With SG4, we obtain for Sr3AsBr3 (Pm-3m) a bulk elastic modulus of 32 GPa.